Formula & Case & Functional & Remark & Result \\
\hline
SiH$_2$(OH)-Si(SiH$_3$)$_2$GeH$_3$/HF$_2$⁻ etch reaction (SiGe cluster model, Si-Si bond breaking, aqueous) & 3 further explicit waters, etchant at 1 mol/L, associative path & LC-ωPBE-D3(BJ)/SMD//B3LYP-D4 & this method missed its lab check & complexation free energy at 25 °C (reactant complex minus separated reactants) 24.1 kJ/mol; ΔG of the first intermediate (adduct) vs. separated reactants at 25 °C 59.7 kJ/mol; Gibbs energy of the second transition state relative to the separated reactants (Si-F forms, Si-O breaks and H transfer, 25 °C) 76.0 kJ/mol; relative free energy at 25 °C of the adduct formed as the second intermediate, with the sum of the isolated reactants set to zero 22.7 kJ/mol; Gibbs energy of the third transition state relative to the separated reactants (Si-Si breaks and H transfer, 25 °C) 77.4 kJ/mol; Gibbs energy at 25 °C of the third reaction intermediate (bond broken, new group bonded to the center) minus that of the separated reactants 45.7 kJ/mol \\
aqueous-phase hydrolysis of the Ti-O linkage by H$_3$O⁺ in the TiF$_3$-OTi(OH)$_3$ cluster representing TiO$_2$ & 3 further explicit waters, etchant at 1 mol/L, hydrolysis & ωB97M-V/C-PCM//B3LYP-D4 & this method missed its lab check; probably too high, as the hydronium must stay beside the bond; includes the metal's uptake of water; the metal may hold too few waters; forms with a further bridge, which can be much lower, were left out & complexation free energy at 25 °C (reactant complex minus separated reactants) -14.1 kJ/mol; activation free energy ΔG‡ for breaking the Ti-O bond at 25 °C (referenced to infinitely separated reactants) 43.6 kJ/mol; ΔG(separated reactants → product complex) at 25 °C 49.7 kJ/mol \\
the aqueous oxidation of the Al-Sb bond of Al(OH)2(H2O)-SbH2 (a cluster model of AlSb) by Br2 & 3 further explicit waters, etchant at 1 mol/L, one-step oxidation & ωB97M-V/SMD//B3LYP-D4 & this method missed its lab check; includes the metal's uptake of water; the metal may hold too few waters & complexation free energy at 25 °C (reactant complex minus separated reactants) 6.2 kJ/mol; Gibbs energy of the transition state relative to the separated reactants (Sb-Br forms, Al-Sb breaks and Br-Br breaks, 25 °C) 28.7 kJ/mol; ΔG(separated reactants → product complex) at 25 °C -331.1 kJ/mol \\
HF attack on a SiF$_3$-OSi(OSiH$_3$)$_3$ cluster representing SiO$_2$ with Si–O bond rupture in aqueous medium & 3 further explicit waters, etchant at 1 mol/L, associative path & ωB97M-V/C-PCM//B3LYP-D4 & this method missed its lab check & complexation free energy at 25 °C (reactant complex minus separated reactants) 33.1 kJ/mol; Gibbs free energy of the first transition state (Si-F bond formation and H transfer) relative to the separated reactants at 25 °C 39.7 kJ/mol; ΔG of the first intermediate (adduct) vs. separated reactants at 25 °C 5.2 kJ/mol; relative free energy of TS2 at 25 °C (Si-O bond formation, separated reactants taken as zero) 32.8 kJ/mol; relative free energy at 25 °C of the adduct formed as the second intermediate, with the sum of the isolated reactants set to zero 22.0 kJ/mol; G(INT3, adduct) − G(separated reactants) at 25 °C 10.4 kJ/mol \\
the aqueous cleavage of the Si-Si bond of Si(SiH3)3-SiH3 (a cluster model of silicon) by HF & 3 further explicit waters, etchant at 1 mol/L, associative path & ωB97M-V/C-PCM//B3LYP-D4 & this method missed its lab check & complexation free energy at 25 °C (reactant complex minus separated reactants) 36.6 kJ/mol; Gibbs free energy of the first transition state (Si-F bond formation) relative to the separated reactants at 25 °C 153.4 kJ/mol; free energy of the adduct intermediate relative to the isolated reactants at 25 °C 127.3 kJ/mol; Gibbs free energy of TS2 (Si–Si cleavage with 2 H transfers) relative to the separated reactants at 25 °C 158.4 kJ/mol; ΔG(separated reactants → product complex) at 25 °C -23.4 kJ/mol \\
HF attack on a Si(OH)$_2$F-OSi(OH)$_3$ cluster representing SiO$_2$ with Si–O bond rupture in aqueous medium & 3 further explicit waters, etchant at 1 mol/L, associative path & r2SCAN-D4/SMD//B3LYP-D4 & this method missed its lab check & complexation free energy at 25 °C (reactant complex minus separated reactants) -0.9 kJ/mol; Gibbs free energy of the first transition state (Si-F bond formation) relative to the separated reactants at 25 °C 28.6 kJ/mol; ΔG of the first intermediate (adduct) vs. separated reactants at 25 °C 7.9 kJ/mol; relative free energy of the second transition structure (H transfer) at 25 °C, with the sum of the isolated reactants set to zero 25.3 kJ/mol; relative free energy at 25 °C of the adduct formed as the second intermediate, with the sum of the isolated reactants set to zero 26.4 kJ/mol; free energy at 25 °C of the third activated complex (cleavage of the Si-O bond) with the separated reactants taken as zero 33.8 kJ/mol \\
Si–N bond-breaking reaction between OH⁻ and a cluster mimicking silicon nitride (Si(OH)$_3$-NHSiH$_3$) under aqueous conditions & 3 further explicit waters, etchant at 1 mol/L, associative path & LC-ωPBE-D3(BJ)/SMD//B3LYP-D4 & this method missed its lab check & complexation free energy at 25 °C (reactant complex minus separated reactants) -6.1 kJ/mol; Gibbs free energy of the first transition state (Si-O bond formation) relative to the separated reactants at 25 °C 43.1 kJ/mol; ΔG of the first intermediate (adduct) vs. separated reactants at 25 °C 17.1 kJ/mol; relative free energy of the second transition structure (H transfer) at 25 °C, with the sum of the isolated reactants set to zero 49.3 kJ/mol; relative free energy at 25 °C of the adduct formed as the second intermediate, with the sum of the isolated reactants set to zero 36.0 kJ/mol; free energy at 25 °C of the third activated complex (cleavage of the Si-N bond) with the separated reactants taken as zero 40.3 kJ/mol \\
aqueous H$_2$O$_2$ oxidation of the Ge–H bond in the SiGe model cluster GeH$_2$(SiH$_3$)–H & 3 further explicit waters, etchant at 1 mol/L, one-step oxidation & r2SCAN-D4/SMD//B3LYP-D4 & this method missed its lab check & complexation free energy at 25 °C (reactant complex minus separated reactants) 28.3 kJ/mol; G$_{TS}$ − ΣG(isolated reactants) (25 °C, Ge-O and H-O formed, Ge-H and O-O cleaved, 4 H transferred) 92.1 kJ/mol; ΔG(separated reactants → product complex) at 25 °C -335.2 kJ/mol \\